An O atom (bonded to 3 In and 1 Ga; 3.86 Å from the defect) at an O vacancy (charge +2; the missing O was bonded to 2 In and 1 Zn; nearest metals Zn at 1.9 Å, In at 2.2 Å, In at 2.3 Å, In at 3.2 Å and In at 3.5 Å) in non-crystalline In–Ga–Zn oxide with [In]:[Ga]:[Zn] = 10:1:1 was studied in LAK on r²SCAN geometries (remark: such values missed their lab check; a learned potential made the glass), where its ¹⁷O quadrupolar coupling constant C_Q equals 3.55 MHz.
Within PBEsol on HSE06 geometries, Ir$_\text{Ga}$ in gallium nitride (GaN) (charge 0, spin 1, about Cs symmetry, nucleus: N with 3 Ga at 1.92 to 1.93 Å and 1 Ir at 2.13 Å, 2.13 Å from the atom with the most spin) is found to have a ¹⁴N Fermi contact hyperfine constant of 15.0 MHz, a nitrogen-14 anisotropic hyperfine parameter (A∥ − a)/2 of 3.28 MHz, a ¹⁴N nuclear quadrupole coupling constant of 0.39 MHz and a ∫(ρ↑ − ρ↓) dV over the atom's Voronoi cell of 0.203 electrons.
A Ga atom (neighbours O at 1.83, 1.83 and 1.84 Å; H at 1.57 Å; nearest metal Ga at 2.96 Å; 1.57 Å from the defect) at interstitial H (charge -1; as H on metal; nearest metals Ga at 1.6 Å, Zn at 1.8 Å, Ga at 2.9 Å, Ga at 3.2 Å and In at 3.4 Å) in non-crystalline In–Ga–Zn oxide with [In]:[Ga]:[Zn] = 3:2:1 was studied in LAK on r²SCAN geometries (remark: such values missed their lab check; a learned potential made the glass; usually not the lowest form at this charge), where its ⁷¹Ga quadrupole coupling C_Q (eQV_zz/h) equals -11.9 MHz and its asymmetry parameter of the nuclear quadrupole interaction equals 0.76.
Within transition-state theory on RPBE//r²SCAN+rVV10, the etch step NF3(g) → F (on 1 C) + NF2 (near the surface, with no covalent bond to it) (NF3 breaking its N-F bond) on bare diamond(100) surface in its (2×1) symmetric-dimer reconstruction (1.01 nm² slab model) (remark: not checked against measurements; its electronic state is in doubt; r2SCAN+rVV10's magnetism here may be an artefact) is found to have a log10(r/s⁻¹) for barrier crossing per vacant site from the gas at 1 Torr and 25 °C of -6.9, a log10(r/s⁻¹) for barrier crossing per vacant site from the gas at 1 Torr and 250 °C of -2.8 and a log10(r/s⁻¹) for barrier crossing per vacant site from the gas at 1 Torr and 600 °C of -0.4.
Within PBE0-D3(BJ)//ωB97X-D3(BJ), the gas-phase proton-transfer reaction RuOF$_{4}$ + HI → RuOF$_{3}$I + HF (remark: the same calculation in ωB97M-V missed its lab check on transition metals' reaction enthalpies) is found to have a H(products) − H(reactants) at 298 K of -82.4 kJ/mol.
Within ωB97M-V//ωB97X-D3(BJ), the entrance-channel complex of the gas-phase InF₃ + SiCl₄ → InClF₂ + SiCl₃F exchange reaction (singlet) (remark: not checked against measurements) is found to have an enthalpy relative to the separated reactants at 298 K of -38.6 kJ/mol.
An ordered monolayer of the carboxylic acid C8H8O2 (R-COOH → RCOO* + ½ H2, R = benzyl) on pristine (0001) facet of Ru (coverage 4.54 molecules nm⁻², 2 per surface cell) was studied in rev-vdW-DF2 (remark: this kind of calculation missed its lab check; such changes were mostly too negative), where its overlayer-induced change in work function ΔW equals -1.39 eV.
Within r²SCAN, B$_\text{Al}$ in Al$_{7}$GaN$_{8}$ [Cm, no. 8] (ordered-alloy cell, site 4b, N coordination number 4, mean interatomic distance to these N atoms 1.89 Å) is found to have an off-center distance of the B dopant, charge state +1 of 0.54 Å.
Within r²SCAN+rVV10, the band of the C-H stretch of CH bonded to two C and O (2 modes per cell) at the reacting site after the step O-SiMe3* + [AlMe2(OiPr)]2 → O-Al2Me3(OiPr)2* + SiMe4 (earlier: SiMe3(NMe2) binds at O-H and loses NMe2 as HNMe2) on α-cristobalite SiO$_{2}$(101) with a single-silanol density of 4.9 nm⁻² (A$_{cell}$ = 1.6 nm²) (remark: the product may have lower forms) is found to have an avg. bond length (stretching bonds) of 1.097 Å and a longitudinal interatomic force constant (Cartesian IFC) of the bond of 28.7 eV/Å².
Within ωB97M-V/SMD//B3LYP-D4 with no outer waters, the aqueous conversion of [Cu(C4H2O4)(H2O)2]⁻ (T-shaped, singlet, ligand bound by 1 carboxyl O) to [Cu(C4H2O4)(H2O)]⁻ (T-shaped, singlet, ligand bound by 2 carboxyl O) (balanced by liquid water; ligand, in any protonation state: maleate) (remark: not checked against measurements) is found to have a standard-state Gibbs free energy change (25 °C) of -5.6 kJ/mol.
Within r²SCAN, palladium at the coincidence-lattice interface of ruthenium (0001) with the titanium-terminated (111) face of TiN (area per solute 1.01 nm², supercell with 16:13 surface cells, rotation angle 13.9°, in-plane strains in TiN of 0.3% and 0.3%) (remark: not checked against measurements; an idealized interface, with no sites tried inside the TiN; the conductor would break within itself first) is found to have a surface segregation energy E$_{seg}$^surf relative to substitution in bulk Ru, solute on the Ru fracture surface (negative if bound) of -0.84 eV.
An O atom (bonded to 1 In and 3 Zn; 3.73 Å from the defect) at interstitial H (charge +1; as a hydroxyl; nearest metals Zn at 2.3 Å, Zn at 2.4 Å, Zn at 2.5 Å, Zn at 2.5 Å and Zn at 2.8 Å) in a-In-Zn-O (cation ratio In:Zn = 1:5) was studied in HSE06 on r²SCAN geometries (remark: such values missed their lab check; a learned potential made the glass), where its ¹⁷O quadrupolar coupling constant C_Q equals 2.56 MHz.
Within RPBE on r²SCAN geometries, Ca migration by the vacancy mechanism in Ru2Al3 [I4/mmm] (on Ru's site, paired with a vacancy of Ru) (remark: the same calculation in r2SCAN missed its lab check) is found to have an activation energy of diffusion at a fixed vacancy concentration of 2.11 eV.
Within HSE06 on r²SCAN geometries, a Zn atom (bonded to 3 O; 3.77 Å from the defect) at an O vacancy holding one H (charge -1; as H on metal; the missing O was bonded to 1 In and 2 Zn; nearest metals Zn at 1.7 Å, In at 1.9 Å, Zn at 2.0 Å, Zn at 3.1 Å and Zn at 3.4 Å) in a-In-Zn-O (cation ratio In:Zn = 1:1) (remark: such values missed their lab check; a learned potential made the glass; it may ionize in a larger cell; metals trap two of the electrons, and in HSE06 such forms are almost never as stable as charge +1) is found to have a ⁶⁷Zn NQCC (C_Q) of 51.0 MHz.
the reaction SiHCl3* → SiCl3* + H* on Si-terminated NbSi2(10-12) precovered with 9.1 Cl per nm² (1.53 nm² cell) was studied in harmonic transition-state theory on RPBE//rev-vdW-DF2 (remark: the surface itself rearranges; the layer rearranges into a lower form than its reference; an adsorbed state may be short-lived; the layer has a lower arrangement that the search missed; counts from the reactant's rearranged layer; the top may be too high, as its layer is in a higher form than the reactant's; the search may have missed a lower arrangement of the layer; may include a further rebuilding of the surface; may be too fast, as any rise to the separated fragments isn't counted; the reactant is unbound in this method, so this means little), where its log10 of the forward rate constant in s⁻¹ at 200 °C equals -17.1, its log10 of the forward rate constant in s⁻¹ at 300 °C equals -11.9 and its log10 of the forward rate constant in s⁻¹ at 400 °C equals -8.3.
Within LAK on r²SCAN geometries, F_O-doped Zn$_{2}$SnO$_{4}$ (P$_{4122}$) at 6.25% site fraction, 3.1×10²¹ F/cm³ (ordered neutral dopants, site coordinated by 3 Zn + 1 Sn, undoped-host r2SCAN lattice, point symmetry 1, no SOC) (remark: the same calculation in HSE06 missed its lab check; another form is close in energy, and other methods may prefer it) is found to have a theoretical electron-induced band gap change in the pristine host (jellium model, equal carrier density) of -0.020 eV, an optical band gap widening (undoped host, same electron concentration, jellium background) of 1.897 eV, a m*$_{e}$,opt of the undoped host at matched carrier density with jellium compensation of 0.571 m0 and an intraband plasma frequency of the pure host at equal electron doping with a homogeneous neutralizing background of 2.73 eV.
Within RPBE, a single V atom adsorbed on Fe(100) (remark: functionals disagree on its spin) is found to have an energy change on exchange with a surface atom of -0.323 eV.
Within r²SCAN, an O atom (bonded to 3 Ga; 1.54 Å from the defect) at interstitial H (charge +1; as a hydroxyl; nearest metals Ga at 2.3 Å, Ga at 2.4 Å, Ga at 2.4 Å, Ga at 2.5 Å and Ga at 2.9 Å) in Ga$_{2}$O$_{3}$ (amorphous) (remark: not checked against measurements; a learned potential made the glass; without the cell's charged background, about 0.2 eV higher per unit of positive charge; with the core hole its sign may differ) is found to have an initial-state chemical shift of the O 1s binding energy from its mean in the defect-free film of 0.11 eV and an initial-state oxygen 1s core-electron binding energy minus that of the same atom without the defect of 0.47 eV.
Within transition-state theory with Eckart tunneling on ωB97M-V//ωB97X-D3(BJ), the gas-phase ligand exchange Cu(iPr-amd) + SiCl4 → CuCl + SiCl3N(C(CH3)(NCH(CH3)2))(CH(CH3)2) (iPr-amd: N,N'-diisopropylacetamidinate) (remark: not checked against measurements; overstated, as the saddle lies below the reactants; the pair may be trapped as a complex) is found to have a base-10 logarithm of the high-pressure-limit probability of reaction per collision at 100 °C of -6.3, a base-10 logarithm of the high-pressure-limit probability of reaction per collision at 200 °C of -6.4, a base-10 logarithm of the high-pressure-limit probability of reaction per collision at 300 °C of -6.4 and a base-10 logarithm of the high-pressure-limit probability of reaction per collision at 400 °C of -6.4.
Within HSE06 on r²SCAN+rVV10 geometries, wurtzite GaN with 33.3% Lu on the cation sublattice (biaxially strained (-3%) (0001) film, single Ga$_{32}$Lu$_{16}$N$_{48}$ SQS, coherent polarization reversal through the layered hexagonal phase) (remark: not checked against measurements) is found to have a transition-state energy for polarization switching, relative to the initial polar state of 474.4 meV per formula unit.
Diffusion of the As$_\text{P}$-v$_\text{P}$ complex in gallium phosphide (GaP) (path: the lowest for long-range travel, charge -1) was studied in PBEsol (remark: a rival form or path lies close; not checked against measurements), where its lowest eigenvalue of the saddle-point elastic dipole tensor relative to the orientation-averaged ground state (positive for lattice expansion) equals -5.9 eV, its intermediate principal component of the activation elastic dipole, saddle point minus orientation-averaged ground state (positive if it expands the crystal) equals 3.3 eV and its largest principal value of the saddle-point elastic dipole tensor relative to the orientationally averaged ground-state dipole tensor (positive for lattice expansion) equals 13.2 eV.
Cl$_\text{i}$ in titanium (Ti) [P6$_{3}$/mmc, no. 194] (ground-state configuration, Cl adjacent to 6 Ti, Cl$_{2}$ gas as the Cl reservoir) was studied in r²SCAN+rVV10 on rescaled r²SCAN geometries (remark: not checked against measurements), where its heat of solution without zero-point correction equals -0.84 eV and its heat of solution with the ZPE correction calculated in r2SCAN equals -0.79 eV.
the polar Pca2₁ phase of ZrO$_{2}$ with 6.25 cat.% Er and compensating vacancies on 1.56% of O sites ((111) film with ε$_{xx}$ = ε$_{yy}$ = 0% in the film plane, one Zr$_{30}$Er$_{2}$O$_{63}$ SQS supercell, all polar units switched together via the tetragonal phase) was studied in r²SCAN+rVV10, where its average displacement of the anions with respect to the cations equals 0.532 Å and its effective charge of an anion over its travel equals -1.97 e.
Within rev-vdW-DF2, an ordered monolayer of the alcohol C18H38O (R-OH → RO* + ½ H2, R = octadecyl) on pristine (100) facet of Cu (coverage 5.26 molecules nm⁻², 2 per surface cell) (remark: this kind of calculation missed its lab check; such tilts were far too large) is found to have an average tail tilt angle from the surface normal of 28 deg.
the bimolecular gas-phase exchange Mo(CH$_{3}$)$_{3}$F$_{3}$ + Al(CH$_{3}$)$_{3}$ → Mo(CH$_{3}$)$_{4}$F$_{2}$ + Al(CH$_{3}$)$_{2}$F was studied in transition-state theory with Eckart tunneling on r²SCAN-D4//ωB97X-D3(BJ) (remark: not checked against measurements; in ωB97M-V at 300 °C it's limited by collisions, so only an upper bound; overstated, as the saddle lies below the reactants), where its base-10 logarithm of the limiting high-pressure rate constant k$_{∞}$ in cm³ molecule⁻¹ s⁻¹ at 100 °C equals -9.5, its base-10 logarithm of the limiting high-pressure rate constant k$_{∞}$ in cm³ molecule⁻¹ s⁻¹ at 200 °C equals -9.5, its base-10 logarithm of the limiting high-pressure rate constant k$_{∞}$ in cm³ molecule⁻¹ s⁻¹ at 300 °C equals -9.7 and its base-10 logarithm of the limiting high-pressure rate constant k$_{∞}$ in cm³ molecule⁻¹ s⁻¹ at 400 °C equals -10.3.
the reaction Hf(NH3)Cp2Cl2* → HfCp2Cl2* + NH3* on Hf/N-terminated HfN(100) was studied in rev-vdW-DF2 (remark: this method puts whole depositions too far uphill), where its ΔE of reaction with adsorbates at infinite separation equals -0.96 eV.
The v$_\text{O}$–Sc$_\text{Mg}$ pair in magnesium oxide (MgO) (most stable geometry for each charge state) was studied in r²SCAN (remark: not checked against measurements), where its relaxation volume at charge +1, Fermi level at the top of the valence band equals 6.4 Å3, its relaxation volume at charge +1, Fermi level at the bottom of the conduction band equals 16.2 Å3, its lowest (most negative or least positive) strain derivative of the formation energy among defect orientations, (001) biaxial tension, charge state +1, Fermi level at the valence band maximum equals -96 meV/%, its maximum dE_f/dε over defect orientations for biaxial tensile strain in the (001) plane, q = +1, E$_{F}$ at the VBM equals -84 meV/%, its dE_f/dε for uniaxial stress ∥ [110] (ε > 0 in tension, q = +1, E$_{F}$ = E$_{VBM}$, min. over orientations) equals -46 meV/% and its formation energy change per unit tensile strain under [110] uniaxial stress, highest value over orientations, q = +1, E$_{F}$ at the valence band maximum equals -40 meV/%.
Within HSE06, Si$_\text{Bi}$ in rhombohedral bismuth selenide [R$\bar{3}$m, no. 166] (remark: this method missed its lab check) is found to have a most positive stable charge state of 1 e and a minimum stable charge state of 0.00 e.
the Sb_n cluster (n = 2) on a clean wurtzite ZnO(10$\bar{1}$0) slab (lowest in energy among the flat-lying isomers) was studied in r²SCAN+rVV10, where its shortest Sb-Sb bond length in the cluster equals 2.74 Å, its minimum distance to surface O atoms equals 2.10 Å, its cluster net charge from Bader analysis equals 0.71 e, its net spin magnetisation of the cluster by Hirshfeld partitioning equals 0.0 μB and its cluster/support interaction energy with the isolated cluster kept at its adsorbed geometry (positive for attraction) equals 2.69 eV.
An H atom (neighbours In at 2.02 Å (which has 5 O), In at 2.13 Å (4 O), In at 2.40 Å (5 O); nearest O at 2.56 and 2.69 Å) at an O vacancy holding one H (charge +1; as H on metal; the missing O was bonded to 4 In; nearest metals In at 2.1 Å, In at 2.2 Å, In at 2.2 Å, In at 2.4 Å and In at 3.8 Å) in amorphous In-Zn oxide (In:Zn = 5:1) was studied in r²SCAN (remark: such values missed their lab check, which had only other elements; a learned potential made the glass; includes a lasting rearrangement of the glass), where its ²H QCC (C_Q) equals 0.034 MHz and its asymmetry parameter of the nuclear quadrupole interaction equals 0.08.
Within r²SCAN ΔSCF, an O atom (neighbours Ga at 1.84 Å (which has 4 O), Zn at 1.91 Å (4 O), Zn at 1.96 Å (4 O); 3.57 Å from the defect) at an O vacancy holding one H (charge -1; as H on metal; the missing O was bonded to 2 Ga and 1 Zn; nearest metals Ga at 1.7 Å, Zn at 1.9 Å, Ga at 2.5 Å, Zn at 3.2 Å and Ga at 3.3 Å) in amorphous In-Ga-Zn oxide (In:Ga:Zn = 1:3:6) (remark: not checked against measurements; a learned potential made the glass; it may ionize in a larger cell; metals trap two of the electrons, and in HSE06 such forms are almost never as stable as charge +1; without the cell's charged background, about 0.2 eV higher per unit of positive charge) is found to have an O 1s core-level binding energy shift relative to the O average in the defect-free film of -0.69 eV.
bulk solid Bi(O$_{2}$CCF$_{3}$)$_{3}$ (molecules joined by long bonds, space group P21/c, 4 formula units per primitive cell) was studied in r²SCAN-D4//rev-vdW-DF2 (remark: the same calculation in rev-vdW-DF2 missed its lab check on differences between like compounds), where its sublimation energy excluding zero-point and thermal contributions equals 165.5 kJ/mol, its solid-to-gas enthalpy change at 298 K equals 159.9 kJ/mol and its D4 term of the sublimation energy excluding zero-point and thermal effects equals 59.9 kJ/mol.